Calculated properties

With HSE06 hybrid DFT, we obtain for an O3≡Ge• dangling bond near the GeO2/Ge(001) interface (3.7 Å into the amorphous GeO2 from interface 2, total charge 0, reaction: Ge-H + H2O → Ge-OH + H2) (remark: one path at one site in one model; the products have a lower arrangement; not checked against measurements) a relative energy of the final state (zero = neutral passivated site alone + H2O gas) of 0.31 eV.
Calculations on Si_2O≡Si dangling bond near the interface in Si(001)/SiO2/HfO2 (0.6 Å into the Si from interface 1, the upper (001) face of Si against SiO2, total charge 0, reaction: Si-H + H2O → Si-OH + H2) with r2SCAN+rVV10 (remark: one path at one site in one model; the products have a lower arrangement; not checked against measurements) yield a relative energy of the final state (zero = neutral passivated site alone + H2O gas) of -0.01 eV.
With HISS, we obtain for a Si_3≡C• defect near the interface of SiO2 on the polar faces of 4H-SiC (0.8 Å into the 4H-SiC from interface 2, the C face, (000-1), of 4H-SiC against SiO2, total charge 0, reaction: C-H + H2O → C-OH + H2) (remark: one path at one site in one model; an end point may not be fully relaxed; the path dips below its end; not checked against measurements) a relative energy of the final state (zero = neutral passivated site alone + H2O gas) of 3.46 eV.